Computed values

Task: estimate the rVV10 result for TlHSe (P-1).
Answer: ΔEf -0.06 eV/atom

Q: What does r²SCAN give for yttrium niobate (Cmmm, orthorhombic)?
A: The ΔEf is -3.29 eV/atom.